1. a free-standing (111) film of 5 cation layers cut from polar orthorhombic (Pca21) ZrO2, polar axis c, with 3 NH3 taken up on each face per 46 Å² cell: r2SCAN+rVV10 (remark: not checked against measurements) mean d(M–O_4c) at the P⁺ surface 2.21 angstrom, average q_Bader of O bound to 4 cations (P+ face) -1.36 e
2. free-standing Hf0.5Zr0.5O2 slab (parent phase: polar orthorhombic Pca21, orientation: (111), cation layers: 5), polar axis c, Hf and Zr in alternate planes, with 1 × (O replaced by N on the positive face and O replaced by F on the negative face) per 45 Å² cell: r2SCAN+rVV10 (remark: not checked against measurements) ⟨dM–O⟩ for μ_4-O at the negative polar surface 2.18 angstrom, average Bader charge of O bonded to 4 cations at the negative polar face -1.33 e
3. free-standing HfO2 slab (parent phase: polar orthorhombic Pca21, orientation: (010), cation layers: 6), polar axis c, with 1 × (O replaced by NH) on each face per 26 Å² cell: r2SCAN+rVV10 (remark: not checked against measurements) average metal–oxygen bond distance for surface O bonded to 4 cations 2.18 angstrom, average Bader charge of 4-fold coordinated surface O -1.35 e